Computed values

## atomic O adsorbed on bare TiN(111), ending in Ti, coverage 1.08 per nm²
RPBE results
remark: the slab's magnetism is unchecked
shortest bond from adsorbate O to surface Ti: 1.99 Å

## threefold-coordinated Ge atom with one dangling bond and three Ge neighbours, near the interface between HfO₂ and Ge(001), 0.7 Å into the Ge from interface 2, the lower (001) face of Ge against HfO2, total charge +1, reaction: Ge-H + H in a bond of the channel → bare Ge + H2
hybrid DFT (HSE06) results
remark: one path at one site in one model; an end point may not be fully relaxed; may include a change elsewhere in the stack; more than one step, with one saddle converged; not checked against measurements
energy of the transition state with respect to a lone neutral dangling bond, a free H₂ molecule and a hole at the Ge VBM: 0.97 eV